Computed values

entrance-channel complex of the gas-phase CoH(PF3)4 + Cl → Co(PF3)4 + HCl abstraction, doublet / ωB97X-D3(BJ) / S − S(separated reactants) at 298 K and 1 bar: -107.0 J/(mol K) / internuclear distance R(Co–Cl) of the additional bond between the two reactant fragments: 2.52 angstrom / Mayer bond order of the additional Co–Cl bond between the two reactants: 0.54 / internuclear distance R(P–Cl) of the additional bond between the two reactant fragments: 2.87 angstrom / Mayer bond order of the additional P–Cl bond between the two reactants: 0.16 / Hirshfeld charge of the first reactant fragment: 0.30 e
reactant complex of the gas-phase ligand exchange TaH3Cp2 + Zn(C2H5)2 → TaH2(C2H5)Cp2 + ZnH(C2H5), singlet / ωB97X-D3(BJ) / S − S(separated reactants) at 298 K and 1 bar: -191.3 J/(mol K) / internuclear distance R(Ta–Zn) of the additional bond between the two reactant fragments: 3.09 angstrom / Mayer bond order of the additional Ta–Zn bond between the two reactants: 0.23 / internuclear distance R(H–Zn) of the additional bond between the two reactant fragments: 1.94 angstrom / Mayer bond order of the additional H–Zn bond between the two reactants: 0.22 / Hirshfeld charge of the first reactant fragment: 0.28 e
reactant-side complex (gas-phase ligand exchange, NbH3F2 + BH3 → NbH4F + BH2F), singlet / ωB97X-D3(BJ) / S − S(separated reactants) at 298 K and 1 bar: -156.6 J/(mol K) / internuclear distance R(Nb–B) of the additional bond between the two reactant fragments: 2.21 angstrom / Mayer bond order of the additional Nb–B bond between the two reactants: 0.68 / internuclear distance R(Nb–H) of the additional bond between the two reactant fragments: 2.02 angstrom / Mayer bond order of the additional Nb–H bond between the two reactants: 0.28 / length of the shorter additional bond between the reactants (H-B): 1.26 angstrom
reactant-side complex (gas-phase ligand exchange, ReF6 + Al(CH3)2Cl → ReClF5 + Al(CH3)2F), doublet / ωB97X-D3(BJ) / S − S(separated reactants) at 298 K and 1 bar: -150.1 J/(mol K) / Hirshfeld charge of the first reactant fragment: 0.23 e / net spin population (α − β) on the first reactant moiety: 1.00
the reactant complex of the gas-phase protolysis TaF5 + CH3SH → Ta(CH3S)F4 + HF, singlet / ωB97X-D3(BJ) / S − S(separated reactants) at 298 K and 1 bar: -150.4 J/(mol K) / Hirshfeld charge of the first reactant fragment: -0.30 e